Computed values

Within r2SCAN, Cu5AlGe (space group P4/mmm) is found to have a Ge 4p PDOS per atom integrated over occupied states of 3.5 and a Ge 4p-band center vs. E_F (occupied states) of -3.91 eV. Within r2SCAN, Ag2 Ca1 Mg10 (space group No. 69) is found to have a principal EFG component V_zz at the Ca site of 0.30 ×10²¹ V/m², a η_Q(Ca) of 0.20, a magnitude of the Ca quadrupole coupling constant of 0.295 MHz, a highest zero-field quadrupole resonance frequency of the Ca nuclei of 0.063 MHz, a principal EFG component V_zz at the Ag site of -4.02 ×10²¹ V/m² and a η_Q(Ag) of 0.32. Within r2SCAN, Cu1 Fe1 La2 N1 (space group No. 123) (remark: metallic, and in good metals electrons carry most of the heat) is found to have a Pugh's ductility index (B/G) of 2.15, a longitudinal sound velocity v_L of 4.59 km/s, a shear-wave speed c_s of 2.46 km/s, an average elastic wave velocity v_m of 2.75 km/s, a characteristic Debye temperature Θ of 300 K and a κ_ph,min of 0.71 W m-1 K-1. PtHBr (space group Ama2) was studied in r2SCAN+rVV10, where its valence-band separation E_v1 − E_v2 equals 0.11 eV. Within r2SCAN+rVV10 shifted to the HSE06 gap, S8 Sb3 Ti1 Tl3 (space group No. 166) is found to have a computed absorption threshold measured from the band-gap energy of 0.50 eV, a direct absorption onset at α = 10 μm⁻¹ of 1.25 eV, a direct optical absorption coefficient α at λ = 589 nm of 18 per μm and a maximum theoretical PV efficiency for a 0.5-micrometer-thick absorber (direct absorption only) of 15.5 %. Within r2SCAN, LaCuIn4 (space group Cmcm) is found to have a stiffness matrix element C44 of 17.4 GPa, a stiffness matrix element C55 of 40.9 GPa and a stiffness matrix element C66 of 26.8 GPa. The 119Sn Mössbauer effect in Br6 Rb2 Sn1 Sr1 (space group No. 14) was studied in r2SCAN+rVV10, where its isomer shift at Sn nuclei (CaSnO₃ or SnO₂ standard) equals 4.26 mm/s, its quadrupolar splitting for Sn equals -0.11 mm/s, its principal EFG component V_zz at the Sn site equals 1.27 ×10²¹ V/m² and its η_Q(Sn) equals 0.39. Cd1 Na1 P1 Se4 (space group No. 82) was studied in r2SCAN+rVV10 shifted to the HSE06 gap, where its RI (long-wavelength limit) equals 2.23, its high-frequency dielectric constant equals 4.98, its index of refraction n for 589 nm light equals 2.36, its static electronic birefringence equals 0.144, its birefringence Δn at 589 nm equals 0.155 and its Abbe number equals 12. Within r2SCAN, Ge1 La1 Sn1 (space group No. 63) is found to have a resistivity–mean free path product along the worst axis of 98.1 ×10⁻¹⁶ Ω m². Within r2SCAN, Ba2 O5 Sc2 (space group No. 62) is found to have a principal EFG component V_zz at the Ba site of 8.50 ×10²¹ V/m², a η_Q(Ba) of 0.48, a magnitude of the Ba quadrupole coupling constant of 48.5 MHz and a highest zero-field quadrupole resonance frequency of the Ba nuclei of 25.2 MHz. Within r2SCAN, S3 Sc1 Ti1 (space group No. 12) is found to have a resistivity–mean free path product along the worst axis of 200 ×10⁻¹⁶ Ω m². Within r2SCAN, simple cubic BaBiO₃ is found to have a L* of 25, an a* value of -5, a b* coordinate in CIELAB colour space of -26 and a CIELAB chroma C* of 27. Sc2 Y1 (space group No. 63) was studied in r2SCAN, where its ΔH_f equals 0.04 eV atom⁻¹. Within r2SCAN, S2 Se3 Y6 Zn1 (space group No. 12) is found to have a C_abs/V of a small sphere in water (400–700 nm) of 30 μm²/μm³ and a C_abs/V of a small sphere in water (700–1350 nm) of 10 μm²/μm³. Within r2SCAN, Ag3 Al1 Ca2 Ge4 (space group No. 115) is found to have a Ca-3d N(E_F) per eV per Ca atom of 0.15, an Ag-4d N(E_F) per eV per Ag atom of 0.064, an Al-3p N(E_F) per eV per Al atom of 0.039, a Ge-4s N(E_F) per eV per Ge atom of 0.043 and a Ge-4p N(E_F) per eV per Ge atom of 0.33. Within r2SCAN+rVV10, C₁₈H₁₄N₄OS (space group No. 4) is found to have a N 2p PDOS per atom integrated over occupied states of 3.3, a nitrogen 2p band centre (filled states only, valence band top at zero) of -5.08 eV, a S 3p PDOS per atom integrated over occupied states of 3.8 and a sulfur 3p band centre (filled states only, valence band top at zero) of -4.33 eV. MgSeF6 (space group P21/c) was studied in r2SCAN, where its stiffness matrix element C11 equals 50.2 GPa, its stiffness matrix element C12 equals 24.2 GPa, its stiffness matrix element C13 equals -17.2 GPa, its stiffness matrix element C22 equals 71.2 GPa, its stiffness matrix element C23 equals -1.4 GPa and its stiffness matrix element C33 equals 115 GPa. Within r2SCAN, Al1 Fe8 (space group No. 139) is found to have a density of 7.32 g/cm3. Within r2SCAN+U, Ca1 O20 Ti11 (space group No. 2) is found to have a stiffness matrix element C45 of 0.0 GPa, a stiffness matrix element C46 of 3.8 GPa and a stiffness matrix element C56 of 5.0 GPa. Ca4 Pt1 Zn1 (space group No. 15) was studied in r2SCAN (remark: elastically unstable), where its density equals 3.90 g/cm3. Within r2SCAN, Al2 Hf6 Ni1 (space group No. 189) is found to have a reflectance at 450 nm of 52 %, a reflectance at 550 nm of 53 %, a reflectance at 633 nm of 52 % and a reflectance at 650 nm of 52 %. Within r2SCAN, Al1 Ho1 Ni1 (space group No. 189) is found to have an ε″ (interband, 3 eV) of 13 and an ε″ (interband, 5 eV) of 7.2. Mo4 Sc1 (space group No. 87) was studied in r2SCAN, where its position of the reflectivity dip equals 480 nm and its reflectivity at the dip equals 56 %. Within r2SCAN, Ge2 Mn1 Ru1 Sr1 (space group No. 119) is found to have a minimum Mn–Ge interatomic distance of 2.48 Å, a minimum Ru–Ge interatomic distance of 2.48 Å and a minimum Sr–Ge interatomic distance of 3.26 Å.